Simulation summary

| Crystal | Space group | System | Method | Result |
|---|---|---|---|---|
| CaZnSi | P6_3/mmc, hexagonal | - | DFT-r2SCAN | phonon-limited resistivity at 300 K along the best direction in r2SCAN, with any correction for spin-orbit coupling 68.09 μΩ cm |
| ZrPd2P2 | P-3m1, trigonal | - | DFT-r2SCAN | phonon-limited resistivity at 300 K along the best direction in r2SCAN, with any correction for spin-orbit coupling 20.94 μΩ cm |
| titanium aluminum carbide 312 MAX phase | - | spin-orbit: if heavy | DFT-r2SCAN | phonon-limited resistivity at 300 K along the best direction in r2SCAN, with any correction for spin-orbit coupling 12.36 μΩ cm; ratio of the highest to the lowest resistivity by direction in r2SCAN, with any correction for spin-orbit coupling 5.21; phonon-limited resistivity at 77 K by Ziman's formula in r2SCAN, with any correction for spin-orbit coupling 1.03 μΩ cm; rise of the phonon-limited resistivity with temperature at 300 K in r2SCAN, with any correction for spin-orbit coupling 0.457 % per K; Drude lifetime of the electrons at 300 K 26.6 fs; plasma energy in r2SCAN 3.29 eV |
| In4AsSe3 | I4/mmm | - | DFT-r2SCAN | phonon-limited resistivity at 300 K along the best direction in r2SCAN, with any correction for spin-orbit coupling 24.57 μΩ cm |